| Crystal | Space group | Case | Method | Remark | Result |
|---|---|---|---|---|---|
| reaction Ti(N(CH3)2)4(g) + 1/3 Si3H8(g) → TiSi(s) + 4 CH3NCH2(g) + 10/3 H2(g) | - | - | rev-vdW-DF2 | this method missed its lab check, putting depositions too far uphill | reaction energy without zero-point or thermal corrections 4.81 eV; reaction free energy at 200 °C with each gas at 1 bar 0.29 eV; reaction free energy at 300 °C with each gas at 1 bar -0.50 eV; reaction free energy at 400 °C with each gas at 1 bar -1.29 eV |
| sinoite (disilicon dinitride oxide) | - | vanadium on the Si site, net spin moment: 1 μB for charge 0, 2 μB for charge -1 | DD-r2SCAN | such values missed their lab check | Franck–Condon relaxation energy in charge state 0 after a vertical transition from charge state -1 1.02 eV; electron–phonon coupling strength (Huang–Rhys factor) in charge state 0, from the geometry of charge state -1 16; effective phonon energy at charge 0, 0/-1 configuration coordinate 56 meV; Franck–Condon relaxation energy in charge state -1 after a vertical transition from charge state 0 1.02 eV; electron–phonon coupling strength (Huang–Rhys factor) in charge state -1, from the geometry of charge state 0 16; effective phonon energy at charge -1, 0/-1 configuration coordinate 54 meV |
| ZrSiO4 | I41/amd | P on Si's site, charge 0, spin 1/2, about Cs symmetry, nucleus: Si with 4 O at 1.61 to 1.63 Å, 3.67 Å from the atom with the most spin, mean of 2 alike | DD-PBE0 on HSE06 geometries | this charge is never the stable one | spin density integrated over the atom's Voronoi cell 0.005 electrons |
| H diffusion along the coincidence interface of Ir(111) with N-terminated TiN(111) | - | matched at 16:13 surface cells, rotated by 13.9°, TiN strained by 0.8% and 0.8% | RPBE | the same calculation in r2SCAN missed its lab check; an idealized interface | segregation energy referenced to the solute's lowest-energy site in bulk Ir (negative values favor segregation) -1.01 eV |